[LDA] α-MoB2, (10-11) surface plane, 8.2 Å film (remark: doubtful: it includes the strain energy of another functional's geometry): surface energy = 1.7 J/m²